Simulation summary

1. hexagonal GeSb$_4$Te$_7$: r2SCAN+D4 shear modulus 21 GPa, Young's modulus 52 GPa